Calculated properties

tetragonal EuAgTeF (No. 129) by SevenNet-0 (machine-learned potential) → formation energy -1.9 eV atom⁻¹
cubic YGaO3 (No. 221) by DFT-r2SCAN → formation energy -2.8 eV atom⁻¹
α-mercury(I) molybdate (No. 15) by DFT-PBEsol → formation energy -1.3 eV atom⁻¹
Co2Sn3 (P-3m1) by DFT-HSE06 (remark: doubtful: it includes the strain energy of another functional's geometry) → formation energy 0.2 eV atom⁻¹